Computed values

Q: What does hybrid DFT (HSE06) give for In$_7$Pt$_3$ in Im-3m, no. 229?
A: The D(E) averaged from about 0.4 eV below to about 0.4 eV above E$_F$ is 0.211 states/eV per atom.

Task: estimate the DFT (PBEsol) result for Sn substituting for V in V4AlSe8 in F-43m (1 in 8) (remark: doubtful: the cells may be in different spin or electronic states, so their differences needn't come from the stated change).
Answer: D(E) averaged from about 0.4 eV below to about 0.4 eV above E$_F$ 0.494 states/eV per atom, electron spin polarization in an energy window around E$_F$ 18.09 % and cell spin magnetic moment 6.232 μ_B